DFT results

Crystal  System  Functional  Remark  Result
amorphous SiC:H with a hydrogen content of 42 at.% (simulation cell Si40C44H60)  reaction Si-H + H2S → Si-SH + H2 of one molecule with one Si-H bond, at one Si–H bond of length 1.49 Å chosen for a low saddle-point energy, with nearest neighbours 1 H and 3 C for the attacked atom and 1 Si for the leaving atom  transition-state theory on r2SCAN+rVV10  not checked against measurements; the glass is a bond-switching model; no tunnelling or back reaction  base-10 logarithm of the ZPE-inclusive rate prefactor in s⁻¹ at 25 °C 13.5; log10 of the rate constant in s⁻¹ from the pre-reaction complex at 400 °C 1.8; log10 per-bond rate (s⁻¹, equilibrated with 1 bar of gas, 400 °C) -5.8; base-10 logarithm of the ZPE-inclusive rate prefactor in s⁻¹ at 400 °C 12.9; log10 of the rate constant in s⁻¹ from the pre-reaction complex at 900 °C 6.3; log10 per-bond rate (s⁻¹, equilibrated with 1 bar of gas, 900 °C) -0.8
amorphous GeSe2  reaction Ge-Se + H2O → Ge-OH + H-Se of one molecule with one Ge-Se bond, at one 2.4 Å bond picked as typical, with the attacked Ge bonded to 4 Se, and the leaving Se to 2 Ge at an angle of 101° to the bond  transition-state theory on r2SCAN+rVV10  not checked against measurements; a learned potential made the glass; the highest of 2 saddles; no tunnelling or back reaction  base-10 logarithm of the ZPE-inclusive rate prefactor in s⁻¹ at 25 °C 11.1; log10 of the rate constant in s⁻¹ from the pre-reaction complex at 400 °C 0.5; log10 per-bond rate (s⁻¹, equilibrated with 1 bar of gas, 400 °C) -2.8; base-10 logarithm of the ZPE-inclusive rate prefactor in s⁻¹ at 400 °C 10.9; log10 of the rate constant in s⁻¹ from the pre-reaction complex at 900 °C 4.8; log10 per-bond rate (s⁻¹, equilibrated with 1 bar of gas, 900 °C) 0.7
CaMgSi2O6 (amorphous)  reaction Ca-O + HF → Ca-F + H-O of one molecule with one Ca-O bond, at a representative 2.43 Å Ca–O bond, with the attacked Ca coordinated by 7 O, and the leaving O by 1 Si and 3 Ca at 105°, 110° and 117° to that bond  transition-state theory on r2SCAN+rVV10  not checked against measurements; a learned potential made the glass; other bonds change too; no tunnelling or back reaction  base-10 logarithm of the ZPE-inclusive rate prefactor in s⁻¹ at 25 °C 12.7; base-10 logarithm of the ZPE-inclusive rate prefactor in s⁻¹ at 400 °C 13.1; base-10 logarithm of the ZPE-inclusive rate prefactor in s⁻¹ at 900 °C 13.3
amorphous SiO_x network with stoichiometry x = 1.5 (represented by Si44O66)  reaction Si-Si + HCl → Si-Cl + H-Si of one molecule with one Si-Si bond, selected typical bond: 2.31 Å, target Si coordination: 1 O and 3 Si, leaving Si coordination: 3 O and 1 Si, angles to the bond at the leaving atom: 105°, 111°, 116°  transition-state theory on r2SCAN+rVV10  not checked against measurements; the glass is a bond-switching model; other bonds change too; no tunnelling or back reaction  base-10 logarithm of the ZPE-inclusive rate prefactor in s⁻¹ at 900 °C 13.0
As2Se3 (amorphous)  reaction As-Se + NH3 → As-NH2 + H-Se of one molecule with one As-Se bond, for one 2.46 Å As–Se bond chosen for its low-energy transition state, attacked As coordinated by 3 Se, leaving Se by 2 As, As–Se–As angle 91°  transition-state theory on r2SCAN+rVV10  not checked against measurements; a learned potential made the glass; no tunnelling or back reaction  base-10 logarithm of the ZPE-inclusive rate prefactor in s⁻¹ at 900 °C 12.1
Si28B6P4O75 model of BPSG with three B and two P for every 14 Si  reaction P=O + H2 → P(H)-OH of one molecule with one P=O bond, at one representative 1.45 Å bond, attacked P with P–O bond lengths of 1.45, 1.56, 1.56 and 1.58 Å, double-bonded O bound to 1 P  transition-state theory on r2SCAN+rVV10  not checked against measurements; the glass is a bond-switching model; no tunnelling or back reaction  base-10 logarithm of the ZPE-inclusive rate prefactor in s⁻¹ at 900 °C 12.6
GeS2 (amorphous)  reaction Ge-S + H2S → Ge-SH + H-S of one molecule with one Ge-S bond, at a typical Ge–S–Ge linkage of 106°, breaking bond 2.22 Å, target Ge bonded to 4 S, leaving S to 2 Ge  transition-state theory on r2SCAN+rVV10  not checked against measurements; a learned potential made the glass; no tunnelling or back reaction  base-10 logarithm of the ZPE-inclusive rate prefactor in s⁻¹ at 25 °C 13.8; log10 of the rate constant in s⁻¹ from the pre-reaction complex at 400 °C 2.4; log10 per-bond rate (s⁻¹, equilibrated with 1 bar of gas, 400 °C) -2.4; base-10 logarithm of the ZPE-inclusive rate prefactor in s⁻¹ at 400 °C 13.0; log10 of the rate constant in s⁻¹ from the pre-reaction complex at 900 °C 6.6; log10 per-bond rate (s⁻¹, equilibrated with 1 bar of gas, 900 °C) 1.0
low-density non-crystalline SiO2  reaction Si-O + NH3 → Si-NH2 + H-O of one molecule with one Si-O bond, for cleavage of one 1.63 Å bond chosen for its low transition- and final-state energies, with attack on Si bound to 4 O and the leaving O bridging 2 Si at 160°  transition-state theory on r2SCAN+rVV10  not checked against measurements; the glass is a bond-switching model; no tunnelling or back reaction  base-10 logarithm of the ZPE-inclusive rate prefactor in s⁻¹ at 900 °C 13.1
amorphous SiO_x network with stoichiometry x = 1.75 (represented by Si40O70)  reaction Si-O + H2 → Si-H + H-O of one molecule with one Si-O bond, one representative reaction site, 1.63 Å bond, target Si linked to 3 O and 1 Si, leaving-group O linked to 2 Si at 144° to that bond  transition-state theory on r2SCAN+rVV10  not checked against measurements; the glass is a bond-switching model; no tunnelling or back reaction  base-10 logarithm of the ZPE-inclusive rate prefactor in s⁻¹ at 25 °C 9.1; log10 of the rate constant in s⁻¹ from the pre-reaction complex at 400 °C -13.4; log10 per-bond rate (s⁻¹, equilibrated with 1 bar of gas, 400 °C) -15.8; base-10 logarithm of the ZPE-inclusive rate prefactor in s⁻¹ at 400 °C 9.3; log10 of the rate constant in s⁻¹ from the pre-reaction complex at 900 °C -3.9; log10 per-bond rate (s⁻¹, equilibrated with 1 bar of gas, 900 °C) -6.3
amorphous SiO2 containing one OH for every six silicon atoms (simulated as Si36O75H6)  reaction Si-O + H2S → Si-SH + H-O of one molecule with one Si-O bond, at a typical Si–O–Si linkage of 156°, breaking bond 1.61 Å, target Si bonded to 4 O, leaving O to 2 Si  transition-state theory on r2SCAN+rVV10  not checked against measurements; the glass is a bond-switching model; no tunnelling or back reaction  base-10 logarithm of the ZPE-inclusive rate prefactor in s⁻¹ at 900 °C 12.8